Computed values

1. m-hafnia, Hg atom occupying a Hf lattice site (Hg(Hf)), net spin 1 μB at charge +1 and 0 μB at charge 0: HSE06 total mass-weighted distortion ΔQ (+1/0) 6.50 amu^½ Å, max. atomic displacement, +1/0 0.42 angstrom